DFT results

PtCu₃Ag₃ [Cmcm], +1% biaxial strain in the (100) plane, other dimensions held / optPBE-vdW / calculated band gap Eg 0.00 eV
AgCo₄Nb₃ [P3m1] / DFT-PBEsol / D(E) averaged from about 0.2 eV below to about 0.2 eV above EF 1.150 states/eV per atom / spin polarisation of the electronic states near the Fermi level -42.05 % / largest single-site spin moment (m_max) 1.727 Bohr magnetons
ordered Al₀.₅In₀.₅TaO₄ [Cm] / PET-OMat-S (machine-learned potential) / bulk modulus B0 167 GPa
Ti₂ZrBa₃O₉ [Amm2], +0.5% biaxial strain in the (001) plane / evGW0@r²SCAN / calculated band gap Eg 3.81 eV